| Compound | Space group | Theory | Remark | Calculated band gap [eV] | observed |
|---|---|---|---|---|---|
| CuSi2N3 | Cmc21 | TASK | - | 2.60 | - |
| monoclinic UTlCs₂Cl₆ | P2₁/c | HSE06 | - | 2.78 | - |
| CaCdHf2O6 | R-3 | HSE06 | - | 5.26 | - |
| tetragonal HfLaSb | I4/mmm | r2SCAN | - | 0.00 | - |
| Zn3(BO3)2 | Pnnm | HSE06 | - | 4.72 | - |
| trigonal In₄Mg₄SiTe₁₂ | P3 | r2SCAN+rVV10 | - | 0.69 | - |
| tetragonal Ag₂BaGeS₄ | I-42m | HSE06 | - | 1.67 | band gap = 2.12 eV (tetragonal) |
| monoclinic AgAc₂LiO₄ | P2₁ | HSE06 | - | 3.10 | - |
| orthorhombic AlYCaGeO₆ | Ibca | r2SCAN | - | 4.30 | - |
| Sr5Bi2Te2 | R3 | r2SCANh | - | 2.11 | - |
| rhombohedral SnLi₃F₆ | R-3 | HSE06 | - | 4.36 | - |
| hexagonal Al₃PtTa₂ | P6₃/mmc | r2SCAN | - | 0.00 | - |
| hexagonal AlBeLa₃O₇ | P6₃ | r2SCAN+U | - | 4.07 | - |
| cubic BiY₃O₆ | Ia-3 | PBEsol | - | 2.49 | - |
| BaSi3O7 | Ama2 | HSE06 | - | 6.64 | - |
| orthorhombic SnNi₂Y₆ | Immm | r2SCAN | - | 0.00 | - |
| monoclinic InCs₂BTe₅ | Pc | r2SCAN+rVV10 | - | 1.33 | - |
| hexagonal In₂SrAs₂ | P6₃/mmc | HSE06 | - | 0.28 | - |
| monoclinic ZrAg₂O₃ | C2/m | HSE06 | - | 2.81 | - |
| orthorhombic Er₂SrTe₄ | Pnma | r2SCAN+rVV10 | 4f levels left out | 1.08 | - |
| orthorhombic In₁₀Ca₉Si₁₂O₄₈ | F222 | HSE06 | - | 4.53 | - |
| PbSiTeO6 | P312 | HSE06 | - | 3.83 | - |
| tetragonal SnIn₂CrAs₄ | I-42m | HSE06+D3 | - | 0.11 | - |
| triclinic Mg₄Y₄ON₂Se₅BrF | P-1 | HSE06 | - | 3.55 | - |